First-principles data

* NH3 adsorbed on Ru(0001) precovered with 6.9 CH3 per nm², 1.02 nm² cell: r2SCAN+rVV10//rev-vdW-DF2 (remark: the same calculation in rev-vdW-DF2 missed its lab check on clean surfaces) binding energy to the surface (negative if bound) -0.91 eV, weakening of adsorption relative to the clean surface (positive if weaker) 0.39 eV